Relaxed structures from a DFT study of interstitial O near the interface of Al2SiO5 on GaN(0001)

They can include metastable forms and reference structures, such as a clean host or a free molecule. Learned potentials proposed many of the starting structures, and made any amorphous part.

A periodic cell (Al60Ga150H8N150O153Si30, charge +1, net moment 1 μB), relaxed in HSE06:
551
Lattice="11.037 11.47 0 -11.92 11.47 0 0.5053 -0.5656 23.5528" pbc="T T T"
N 4.96 6.275 0
N -10.491 10.123 0.024
N -8.331 12.384 0.03
N 3.146 12.391 0.043
N -1.65 19.297 0.045
N 0.476 1.645 0.05
N 2.701 3.951 0.099
N -3.391 5.544 0.091
N -1.192 7.839 0.087
N -4.235 8.595 0.065
N 7.221 8.594 0.089
N 0.992 10.128 0.064
N -2.096 10.859 0.103
N 9.375 10.859 0.072
N 0.035 13.123 0.079
N 2.265 15.425 0.101
N -3.85 17.003 0.073
Ga -3.464 12.163 0.544
Ga 8.015 12.188 0.493
Ga -6.535 12.952 0.503
Ga 4.942 12.962 0.504
Ga 3.211 18.996 0.55
Ga -0.784 2.986 0.649
Ga 1.426 5.287 0.648
Ga -1.596 5.997 0.633
Ga -4.77 6.815 0.644
Ga 3.629 7.532 0.558
Ga -5.627 9.82 0.577
Ga 5.835 9.836 0.587
Ga -8.666 10.544 0.587
Ga 2.812 10.556 0.615
Ga -4.349 15.188 0.566
Ga 7.143 15.195 0.554
Ga -7.407 15.969 0.587
Ga 4.081 15.975 0.585
Ga 0.983 16.754 0.639
Ga -2.051 17.464 0.613
Ga -5.23 18.274 0.646
Ga 0.131 19.79 0.637
Ga 0.587 8.325 0.682
Ga -2.537 9.071 0.746
Ga -11.814 11.366 0.71
Ga -0.332 11.372 0.74
Ga -9.674 13.65 0.694
Ga 1.807 13.656 0.707
Ga -1.223 14.454 0.678
Ga -2.981 20.54 0.726
N -3.876 3.735 2.519
N -7.859 7.555 2.533
N 3.616 7.559 2.547
N -5.631 9.875 2.537
N 5.843 9.881 2.541
N -8.722 10.611 2.547
N -3.451 12.145 2.51
N 8.028 12.155 2.474
N -6.522 12.909 2.481
N 4.955 12.915 2.482
N -4.323 15.202 2.526
N -0.786 2.971 2.592
N 1.431 5.289 2.594
N -1.648 6.034 2.584
N -4.752 6.805 2.595
N 0.563 8.329 2.609
N 2.756 10.616 2.571
N -11.824 11.373 2.625
N -9.627 13.655 2.615
N 1.853 13.659 2.627
N -1.227 14.442 2.613
N -7.407 15.959 2.555
N 4.075 15.964 2.554
N 0.988 16.761 2.583
N -2.097 17.502 2.568
N -5.198 18.271 2.592
N 0.119 19.796 2.571
N -2.972 20.565 2.637
N -2.53 9.093 2.658
N -0.346 11.374 2.654
Ga 0.53 1.693 3.249
Ga -2.565 2.462 3.175
Ga 2.753 3.989 3.2
Ga -0.332 4.758 3.222
Ga -3.429 5.519 3.191
Ga -6.53 6.283 3.179
Ga 4.943 6.281 3.178
Ga 1.884 7.057 3.247
Ga -1.203 7.81 3.249
Ga -4.321 8.589 3.219
Ga 7.155 8.59 3.203
Ga -7.4 9.336 3.179
Ga 4.077 9.337 3.191
Ga -10.476 10.108 3.226
Ga -2.125 10.889 3.248
Ga 9.35 10.896 3.218
Ga -5.209 11.65 3.185
Ga 6.274 11.658 3.174
Ga -8.275 12.387 3.196
Ga 3.206 12.394 3.208
Ga -3.01 13.93 3.187
Ga -6.087 14.691 3.171
Ga 5.396 14.696 3.168
Ga 2.315 15.464 3.197
Ga -0.776 16.234 3.217
Ga -3.874 16.988 3.189
Ga 1.443 18.53 3.227
Ga -1.645 19.281 3.225
Ga 1.004 10.112 3.254
Ga 0.092 13.165 3.267
N -2.553 2.465 5.13
N -3.429 5.525 5.146
N -6.531 6.291 5.135
N 4.945 6.289 5.133
N -7.405 9.351 5.141
N -5.201 11.652 5.141
N 6.279 11.655 5.132
N -2.996 13.931 5.138
N -6.087 14.698 5.127
N 5.394 14.701 5.126
N -3.872 16.993 5.141
N 0.54 1.696 5.192
N 2.745 3.987 5.157
N -0.334 4.758 5.165
N 1.869 7.062 5.188
N -1.21 7.829 5.192
N -4.321 8.596 5.168
N 7.155 8.596 5.151
N 4.071 9.352 5.15
N -10.488 10.123 5.172
N 0.989 10.121 5.198
N -2.113 10.89 5.188
N 9.364 10.897 5.16
N -8.286 12.401 5.152
N 3.192 12.402 5.165
N 0.1 13.164 5.208
N 2.305 15.46 5.152
N -0.774 16.23 5.159
N 1.43 18.535 5.168
N -1.649 19.301 5.168
Ga 0.096 -0.089 5.819
Ga 2.313 2.208 5.809
Ga -0.791 2.976 5.788
Ga -3.879 3.737 5.768
Ga 4.512 4.509 5.774
Ga 1.433 5.27 5.798
Ga -1.659 6.036 5.783
Ga -4.769 6.801 5.77
Ga 6.707 6.802 5.76
Ga -7.835 7.569 5.795
Ga 3.644 7.568 5.8
Ga 0.557 8.342 5.837
Ga -2.553 9.099 5.808
Ga 8.924 9.105 5.776
Ga -5.65 9.867 5.795
Ga 5.83 9.87 5.787
Ga -8.722 10.62 5.814
Ga 2.756 10.62 5.827
Ga -0.345 11.38 5.843
Ga -3.438 12.16 5.803
Ga 8.04 12.163 5.791
Ga -6.528 12.925 5.783
Ga 4.953 12.927 5.783
Ga 1.873 13.683 5.816
Ga -1.233 14.448 5.787
Ga -4.323 15.205 5.766
Ga 4.069 15.98 5.772
Ga 0.995 16.744 5.785
Ga -2.101 17.509 5.768
Ga 0.119 19.815 5.813
N -0.785 2.982 7.738
N -3.88 3.739 7.72
N 4.503 4.517 7.726
N 1.435 5.28 7.744
N -1.649 6.044 7.725
N -4.774 6.805 7.719
N 6.701 6.807 7.707
N -7.837 7.571 7.74
N 3.643 7.569 7.744
N 8.926 9.111 7.723
N -5.654 9.877 7.749
N 5.824 9.877 7.739
N 8.048 12.167 7.74
N -6.538 12.937 7.729
N 4.94 12.936 7.731
N -1.226 14.451 7.734
N -4.321 15.206 7.717
N 4.057 15.985 7.724
N 0.997 16.752 7.728
N -2.09 17.518 7.707
N 0.087 -0.086 7.78
N 2.306 2.208 7.778
N 0.566 8.362 7.788
N -2.55 9.1 7.761
N -8.729 10.626 7.777
N 2.745 10.621 7.79
N -0.355 11.378 7.805
N -3.426 12.163 7.752
N 1.863 13.685 7.784
N 0.131 19.838 7.762
Ga -3.43 5.539 8.306
Ga 7.158 8.589 8.343
Ga 6.272 11.67 8.35
Ga -0.764 16.237 8.334
Ga -3.874 17.011 8.286
Ga -1.649 19.316 8.324
Ga 0.523 1.702 8.387
Ga -2.546 2.48 8.372
Ga 2.752 4.009 8.386
Ga -0.328 4.764 8.355
Ga -6.535 6.286 8.389
Ga 4.945 6.288 8.394
Ga 1.889 7.063 8.39
Ga -1.206 7.829 8.369
Ga -4.328 8.587 8.365
Ga -7.412 9.337 8.422
Ga 4.07 9.333 8.423
Ga -2.133 10.876 8.434
Ga 9.347 10.88 8.407
Ga -5.205 11.674 8.353
Ga -8.277 12.4 8.41
Ga 3.196 12.4 8.407
Ga 0.081 13.174 8.391
Ga -2.986 13.951 8.374
Ga -6.098 14.723 8.361
Ga 5.377 14.725 8.358
Ga 2.305 15.488 8.397
Ga 1.441 18.531 8.38
Ga 0.988 10.142 8.477
Ga -10.488 10.15 8.453
N -3.41 5.554 10.232
N -3.852 17.031 10.208
N -1.621 19.323 10.25
N -2.535 2.499 10.335
N -0.313 4.764 10.306
N -6.541 6.266 10.343
N 1.896 7.063 10.324
N -1.173 7.82 10.308
N -4.341 8.579 10.306
N 7.153 8.581 10.278
N -5.209 11.71 10.279
N 6.263 11.699 10.282
N -2.973 13.976 10.337
N -6.104 14.745 10.309
N 5.366 14.746 10.305
N -0.754 16.239 10.275
N 1.436 18.529 10.314
N 0.504 1.704 10.354
N 2.739 4.013 10.354
N 4.942 6.27 10.356
N -7.414 9.313 10.378
N 4.072 9.306 10.375
N -2.175 10.873 10.417
N 9.308 10.884 10.38
N -8.275 12.401 10.382
N 3.192 12.397 10.375
N 0.062 13.174 10.352
N 2.285 15.497 10.371
N -10.5 10.196 10.461
N 0.975 10.178 10.495
Ga -3.887 3.801 10.847
Ga -1.654 6.046 10.847
Ga -4.321 15.284 10.838
Ga -2.081 17.545 10.765
Ga 2.288 2.214 10.88
Ga 1.433 5.308 10.949
Ga -4.766 6.786 10.881
Ga 6.724 6.798 10.865
Ga 0.581 8.329 10.947
Ga -5.639 9.895 10.901
Ga 5.848 9.881 10.89
Ga 4.954 12.95 10.926
Ga -6.512 12.951 10.95
Ga 1.843 13.69 10.881
Ga 0.125 19.818 10.902
Ga -0.781 3.014 10.966
Ga 4.498 4.518 11.026
Ga -2.573 9.029 11.004
Ga 8.914 9.044 10.98
Ga -0.437 11.424 11.047
Ga 11.039 11.418 11.031
Ga -3.484 12.207 10.975
Ga 7.997 12.193 10.957
Ga -1.215 14.498 10.959
Ga 4.049 15.99 11.035
Ga 0.96 16.784 10.989
Ga -7.851 7.528 11.07
Ga 3.641 7.532 11.107
Ga -8.67 10.608 11.105
Ga 2.816 10.602 11.1
H -2.466 8.659 12.489
H -2.844 20.252 12.482
O 6.079 10.202 12.622
O -5.492 10.363 12.614
O -2.103 17.293 12.594
O 2.233 2.102 12.745
O -3.908 3.826 12.696
O -1.695 5.667 12.691
O -4.638 6.414 12.667
O 1.798 13.578 12.743
O -4.359 15.366 12.695
O -5.032 17.952 12.662
O 0.478 19.738 12.704
O 0.958 8.18 12.768
O 7.886 12.537 12.838
O -6.453 13.333 12.816
O 5.009 13.29 12.787
O -0.791 14.67 12.839
O 3.126 18.532 12.839
O -0.408 0.382 12.9
O -0.373 3.165 12.874
O 4.147 4.19 12.899
O 1.184 5.469 12.853
O 3.561 7.094 12.889
O -8.197 10.511 12.885
O 3.319 10.452 12.867
O -0.842 11.884 12.897
O -3.583 12.603 12.854
O 3.729 15.639 12.917
O 0.667 16.952 12.901
Al 6.658 13.731 13.406
Al -4.802 13.798 13.433
Al -3.658 16.961 13.415
Al 0.611 1.782 13.5
Al -0.337 4.841 13.463
Al -3.296 5.431 13.492
Al 0.171 13.293 13.492
Al -0.923 16.331 13.525
Al 3.427 13.729 13.596
Al -8.056 13.752 13.594
Al 2.132 6.694 13.771
Al 1.756 18.085 13.759
Al -2.415 11.685 13.885
Al 9.056 11.67 13.899
O -3.344 10.125 13.997
Si 6.485 10.05 14.129
Si -5.026 10.109 14.094
O 8.179 10.082 14.108
Si 0.143 20.336 14.147
Si 0.542 8.843 14.184
Al 6.393 7.041 14.281
Al -5.11 7.065 14.268
Si 2.864 10.816 14.348
Si 4.269 4.806 14.422
O 1.322 10.237 14.404
O -10.167 10.278 14.434
Si -8.62 10.855 14.38
Si 3.867 16.236 14.446
O -0.991 8.918 14.475
O -2.646 15.895 14.509
O -3.339 7.051 14.594
O -5.513 8.673 14.625
O 3.021 12.378 14.629
O -3.748 18.458 14.637
O -1.37 20.266 14.57
O 6.033 8.633 14.738
O -8.463 12.423 14.671
O 5.572 5.61 14.818
Al -2.655 8.658 14.826
O 5.14 17.087 14.831
O -2.751 4.489 14.882
Al 8.876 8.601 14.927
O 0.911 19.107 15.013
O 2.955 5.555 15.092
O 1.138 7.567 15.091
O 5.997 11.195 15.124
O 6.633 13.892 15.076
O -4.763 14.063 15.107
O 3.665 14.733 15.14
O -7.831 14.768 15.119
O 2.548 16.995 15.102
O 0.753 1.707 15.177
O -0.297 5.258 15.238
O -5.437 11.227 15.159
O 0.332 13.216 15.173
O -0.631 16.866 15.404
O -2.188 12.192 15.483
O 9.238 12.255 15.485
O -7.934 10.319 15.833
O 3.523 10.286 15.816
Si -1.718 4.783 16.001
Si -2.064 16.162 15.962
Al -0.005 18.298 16.326
Al 0.074 6.771 16.427
O -2.878 9.221 16.409
O 8.676 9.251 16.521
Al 0.587 12.223 16.499
Al 1.072 0.816 16.554
Al -6.305 11.134 16.645
Al 5.08 11.162 16.591
Si 6.186 13.945 16.567
Si -5.242 13.969 16.596
Al -8.316 13.882 16.698
Al 3.119 13.893 16.748
O -1.749 14.75 16.725
O -1.358 3.387 16.826
O 0.742 10.521 16.839
O -6.609 13.044 16.814
O 4.829 13.016 16.833
O 1.791 3.512 16.901
Al 2.774 5.06 16.942
O -1.77 6.123 16.941
O -10.702 10.571 16.89
O 1.406 14.991 16.906
O -2.667 17.27 16.898
Al -2.429 12.814 17.028
Al 9.048 13.025 16.968
Al 2.431 16.528 16.985
O 2.204 12.427 17.248
O 6.122 15.394 17.214
O -9.231 12.454 17.293
O -5.299 15.407 17.314
O -0.7 19.547 17.292
O 1.421 6.156 17.405
Al -8.823 10.644 17.394
Al 2.613 10.619 17.367
O -0.334 8.13 17.454
O -4.165 13.087 17.507
O 7.318 13.151 17.508
O 1.157 17.68 17.457
Al -0.148 14.643 17.578
Al 0.273 3.259 17.667
O 3.988 3.877 17.739
O 3.816 6.6 17.724
Si 8.062 10.03 17.705
O 6.462 10.289 17.687
O 3.525 18.08 17.721
O 6.597 6.742 17.784
O -4.714 6.799 17.768
Si -3.329 9.705 17.824
O -4.942 10.143 17.771
O -0.575 12.819 17.833
O 3.569 15.342 17.799
O -0.134 1.419 17.861
Si -0.068 20.844 17.929
Si 0.364 9.426 17.991
Al -2.997 6.759 18.241
O -9.467 9.05 18.22
O 1.995 9.05 18.208
O -7.26 10.817 18.207
O 4.156 10.819 18.188
O -2.557 11.189 18.216
O 8.886 11.361 18.224
Al -3.782 17.517 18.169
Al 2.322 7.308 18.455
Al 2.071 18.814 18.525
Si -6.097 6.9 18.553
Si 5.214 6.882 18.576
Al 5.125 15.548 18.621
Al -6.43 15.505 18.652
O -3.052 19.267 18.683
O -3.003 8.468 18.825
O 8.03 8.759 18.937
O -0.601 15.489 19.023
O -0.138 4.102 19.119
O -0.832 21.594 19.107
Al -6.032 10.067 19.22
Al 5.378 10.098 19.206
O -0.24 10.244 19.203
Al 10.341 11.668 19.208
O -2.596 5.327 19.269
O -6.513 8.304 19.287
O 4.947 8.328 19.258
Al -1.191 11.668 19.254
O -2.629 13.756 19.329
O -2.297 2.558 19.415
Al -4.351 13.164 19.39
Al 7.116 13.2 19.377
O -3.209 16.391 19.36
Si -1.679 4.092 19.646
O 5.308 5.559 19.587
Si -2.086 15.306 19.621
O 4.987 17.055 19.575
O -5.704 14.251 19.653
O 5.781 14.287 19.652
O -4.817 11.543 20.002
O 6.637 11.536 19.954
O 2.05 6.941 20.065
O 1.627 18.401 20.101
O -0.775 0.906 20.872
O -1.209 12.3 20.965
O -6.126 10.014 21.085
O 5.314 10.032 21.076
O -1.712 15.089 21.235
O 1.438 2.552 21.319
O -1.316 3.8 21.27
O 2.325 4.719 21.338
O -2.076 7.286 21.323
O -10.229 11.044 21.255
O 1.345 11.086 21.326
O 7.249 13.427 21.327
O -4.19 13.497 21.316
O 1.006 14.021 21.329
O -2.578 18.828 21.29
O -5.102 7.494 21.355
O 6.321 7.491 21.367
O -8.544 9.025 21.369
O 2.911 9.006 21.389
O -3.431 9.836 21.366
O 8 9.833 21.36
O -7.299 14.098 21.413
O 4.191 14.123 21.417
O 1.876 16.194 21.351
O -0.314 17.405 21.419
O -0.197 20.053 21.434
Al -2.019 2.138 21.533
Al -5.76 5.864 21.526
O 0.311 6.025 21.512
Si 2.39 6.352 21.52
O 4.026 6.683 21.527
Al -6.852 8.432 21.547
O 0.226 8.648 21.475
Si -4.718 10.772 21.497
Si 6.726 10.795 21.479
Si -5.661 14.405 21.514
Si 5.828 14.404 21.517
O 6.306 15.94 21.514
O -5.253 15.956 21.51
Si 2.05 17.812 21.526
O 3.658 18.136 21.508
Al 0.482 4.222 21.615
Al 5.631 5.869 21.558
Al 4.59 8.438 21.566
Al -2.444 13.497 21.637
Al 0.028 15.673 21.625
Al 0.845 0.972 21.749
Al -3.529 8.125 21.724
Al 3.061 3.201 21.809
Al 7.882 8.131 21.777
Si -9.969 9.552 21.803
Si 1.518 9.581 21.845
Al 0.424 12.441 21.777
Al 2.624 14.672 21.811
Si -1.083 18.744 21.833
Si -0.596 7.311 21.888
H -2.928 4.996 22.626
H -1.588 10.224 22.639
H 9.885 10.212 22.608
H -7.869 11.826 22.564
H 3.592 11.817 22.579
H -3.405 16.448 22.608
N -4.738 11.117 23.262
N 6.727 11.122 23.253
N -2.001 1.922 23.425
N 2.311 6.515 23.397
N -5.594 14.143 23.41
N 5.89 14.15 23.414
N 1.876 17.984 23.362
N 0.22 4.158 23.535
N -5.989 5.707 23.537
N -6.844 8.729 23.502
N 4.623 8.738 23.517
N -2.452 13.369 23.497
N -0.23 15.622 23.54
